First-principles data

Q: What does r²SCAN give for the RuZn4Zr(110) surface (F-43m)?
A: The surface energy γ is 1.85 J/m^2.